Computed values

According to DFT-HSE06, defect complex of N_O and H near the interface of amorphous SiO₂ on amorphous InGaZnO₄ (6.5 Å into the amorphous InGaZnO4 from interface 1) (remark: one site in one model; the passivant doesn't stay bonded at the defect) has a net spin magnetic moment in charge state +5 of 1 Bohr magnetons and a maximum on-site spin moment from Hirshfeld partitioning, on N, charge state +5 of 0.56 Bohr magnetons.
At the PBEsol ΔSCF on r²SCAN+rVV10 geometries level, a C atom (bonded to N and 2 C; C-N 1.35 Å, C-C 1.40 to 1.41 Å) of intact adsorbed benzotriazole on hydroxylated anatase TiO2(001), with 4.7 terminal OH per nm² (coverage 0.78 per nm²) (remark: not checked against measurements; the real surface's full reconstruction is left out) shows a core-level C 1s binding-energy shift (relative to C bonded to N and 2 C in gaseous benzotriazole, 1.36, 1.39 and 1.41 Å from its heavy neighbours) of -0.14 eV.
At the HSE06 ΔSCF on r²SCAN+rVV10 geometries level, an O atom (bonded to H and C, and to Al of the surface; accepting an H bond from O, donating an H bond to O) of intact adsorbed MeOH on hydroxylated α-Al₂O₃(1-102) (4.1 terminal OH/nm², 4.1 bridging OH/nm²) (coverage 0.82 per nm²) (remark: not checked against measurements) shows a ΔBE(O 1s) vs. O bonded to H and C in MeOH(g) of -0.58 eV.
According to PBEsol ΔSCF on r²SCAN+rVV10 geometries, a surface Ta atom (bonded to H and 10 Ta; level with the adsorbate-free surface's top heavy atom) beside the adsorbed product of the step Hf(NMe2)4 → Hf(NMe2)3* + NMe2* on clean Ta(110) surface (coverage 0.81 per nm²) (remark: its lab check passed, but had no case like this; the product may have lower forms) has a Ta 4f7/2 BE (vs. EF, one-point calibration to experiment) of 21.90 eV and a Ta 4f7/2 binding energy shift relative to the substrate peak of 0.33 eV.
At the LAK ΔSCF on r²SCAN geometries level, a Ga atom (neighbours O at 1.85, 1.88, 1.92 and 2.19 Å; H at 1.61 Å; nearest metal Ga at 2.86 Å; 1.61 Å from the defect) at an O vacancy holding two H (charge 0; as two H on metals; the missing O was bonded to 2 Ga and 1 Zn; nearest metals Ga at 1.8 Å, Ga at 1.9 Å, Zn at 2.4 Å, Zn at 2.6 Å and Ga at 3.4 Å) in amorphous Ga-Zn oxide (Ga:Zn = 1:1) (remark: not checked against measurements; a learned potential made the glass; includes a lasting rearrangement of the glass) shows a Ga 2p core-level binding energy shift relative to the Ga average in the defect-free film of 0.06 eV.
At the HSE06 ΔSCF on r²SCAN+rVV10 geometries level, an N atom (in C6H18HfN3; bonded to 2 C and Hf; one of 3 alike) of the adsorbed product of the step O-H* + Hf(NMe2)4 → O-Hf(NMe2)3* + HNMe2 on hydroxylated hexagonal (wurtzite) ZnO(10-10) with terminal OH at 3.0, bridging OH at 3.0 and H₂O at 3.0 per nm² (coverage 0.75 per nm²) (remark: not checked against measurements; the product may have lower forms) shows a core-level shift (CLS) of N 1s referenced to the N atom with 2 C and one Hf as nearest neighbors in an isolated Hf(NMe2)4 molecule of -0.98 eV.
According to DFT-PBEsol, the point defect C_O in argutite (germanium(IV) oxide) (charge -1, 1 unpaired electron) has a d(C–Ge) for the 3 closest Ge atoms of 1.90 angstrom, a C–Ge bond-stretching stiffness for each of the 3 Ge atoms closest to C of 16.5 eV/Å², a nearest-neighbor C–O distance of 2.55 angstrom and a k_stretch(C–O) for the nearest O of 5.4 eV/Å².
At the rev-vdW-DF2 level, CH* on O-precovered Ir(211), 5.5 O nm⁻² (1.09 nm² cell) (remark: this method missed its lab check on clean surfaces) shows a formation energy with CH₄(g) and H₂(g) as reference states of 0.62 eV and a change in E_ads with respect to the pristine surface (positive = less strongly bound) of 0.17 eV.
According to r²SCAN+rVV10//rev-vdW-DF2, CoH(PF₃)₄(a) → CoH(PF₃)₃(a) + PF₃(a) on the cobalt (0001) surface (remark: this method puts whole depositions too far uphill) has an energy of reaction with all species adsorbed separately of -2.35 eV.
At the r²SCAN molecular dynamics level, the recoil ejection of OH from the surface of hydroxylated monoclinic HfO2(-111), with 2.3 terminal OH, 2.3 bridging OH and 2.3 H2O per nm² (kick along the outward normal to the group OH as a whole, which has 1 O-Hf bond to the surface and whose O lies 0.56 Å below the highest atom, 1.31 nm² cell at 0 K) (remark: not checked against measurements; the fragment may still share charge with the slab where its flight was stopped) shows a kinetic energy left in the outward centre-of-mass motion of OH once free of the surface, estimated for a recoil of 8.088 eV of 0.41 eV.
At the r²SCAN-D4/SMD//B3LYP-D4 level, the aqueous cleavage of the Si-N bond of Si(NHSiH3)3-NH2 (a cluster model of silicon nitride) by water (helped by HF) (3 further explicit waters, etchant at 1 mol/L, associative path) (remark: this method missed its lab check; another of the molecules may react from a side branch more easily; ωB97M-V's Si-N barriers are far below those from measured etch rates) shows a Δ‡G at 25 °C (greatest increase from the reactants or any preceding local minimum) of 45.4 kJ/mol and a log10(k_Eyring/s⁻¹) per bond at 25 °C with 1 mol/L etchant of 4.8.
At the LAK ΔSCF on r²SCAN geometries level, a-InGaO (In:Ga = 2:1) (defect-free, quenched sample 8) (remark: such values missed their lab check; a learned potential made the glass) shows an offset of the average oxygen 1s minus indium 3d binding-energy difference from the crystalline In₂O₃ value of 0.07 eV and a Δ[EB(O 1s) − EB(Ga 2p)] (mean binding energies, relative to crystalline β-Ga₂O₃) of -0.39 eV.
According to r²SCAN ΔSCF, the O atom (of those within 4 Å) whose 1s level changes most at an O vacancy holding one H (charge -1; with two electrons trapped on metals) in amorphous In-Ga-Zn oxide (In:Ga:Zn = 5:1:6) (remark: not checked against measurements; a learned potential made the glass; most sites may ionize in a larger cell; some sites aren't minima in HSE06; some sites include a lasting rearrangement of the glass; most sites are probably less stable than at charge +1) has a 1σ spread of the O 1s core-level binding-energy shift over 28 sites of 0.54 eV.
At the PBEsol + Landauer transport level, tantalum at the Σ17 (410)[001] symmetric tilt grain boundary in fcc copper (substituting for Cu, 3.79 solute atoms per nm²) (remark: the same calculation in r2SCAN missed its lab check on pure metals' clean boundaries; may not be converged) shows an increase in resistance-area product over the clean boundary of 0.444 fΩ m², a Sharvin-corrected specific resistance of 0.572 fΩ m², an average electron reflection coefficient of 39.5 % and a G/A (Landauer) of 0.6898 ×10¹⁵ S/m².
At the DFT-HSE06 level, the point defect Pd_Sc in C-type scandium sesquioxide (on the 8a site with 6 O neighbours at a mean 2.12 Å) shows a minimum Pd–O interatomic distance in charge state +1 of 2.02 angstrom, an off-center displacement of Pd (charge state +1) of 0.00 angstrom, a minimum Pd–O interatomic distance in charge state 0 of 2.05 angstrom, an off-center displacement of Pd (charge state 0) of 0.00 angstrom, a minimum Pd–O interatomic distance in charge state -1 of 2.24 angstrom and an off-center displacement of Pd (charge state -1) of 0.00 angstrom.
At the rev-vdW-DF2//r²SCAN+rVV10 level, the reaction O(surface) + 2 HF(g) → 2 F(surface) + H2O(g) on initially bare rutile SnO2(110), after replacing 2.3 O per nm² by 2 F each (1.29 nm² cell) (remark: not checked against measurements; sensitive to the slab's thickness) shows a mean energy change of the reaction on going from zero to this coverage of -1.75 eV and a mean energy change of the reaction on going from 1.6 nm⁻² to this coverage of -1.59 eV.